{"formula": "rhombohedral SrZnC₂O₆", "sg": "R3̄", "case": "(0001) facet", "xc": "DFT (r2SCAN)", "E_surf [J m⁻²]": 0.66}
{"formula": "monoclinic V₄Ni₂O₉", "sg": "Cc", "case": "(203̄) facet", "xc": "DFT (r2SCAN)", "E_surf [J m⁻²]": 1.22}
{"formula": "cubic MnZn₃Se₄", "sg": "P4̄3m", "case": "(110) facet", "xc": "DFT (r2SCAN)", "E_surf [J m⁻²]": 0.44}
{"formula": "monoclinic Ni₄Li₃SbO₈", "sg": "C2/m", "case": "(101̄) facet", "xc": "DFT (r2SCAN)", "E_surf [J m⁻²]": 1.58}